Computed values

Q: What does rVV10 give for the point defect P$_{\mathrm{S}}$ (site 1 of 4) in MoW$_{3}$S$_{8}$ in #187 (on 1 of 24 sublattice sites)?
A: The lattice constant a is 3.222 Å, the lattice constant c is 24.77 Å, the mean distance from the doped site to its 3 nearest neighbours is 2.442 Å and the change in volume per atom is -0.179 %.

Q: What does HSE06 hybrid DFT give for a neutral Zr vacancy in a sheet of ZrS2 (36-atom cell)?
A: The ionization energy is 6.99 eV.

Task: estimate the DFT (PBEsol) result for the point defect Ge$_{\mathrm{As}}$ in Hg$_{2}$AsI in #160 (on 1 of 7 sublattice sites).
Answer: substitution energy 0.26 eV

Task: estimate the MACE-MPA-0 (machine-learned potential) result for the point defect Pd$_{\mathrm{Ni}}$ in fcc Ni (on 1 of 27 sublattice sites).
Answer: substitution energy 0.26 eV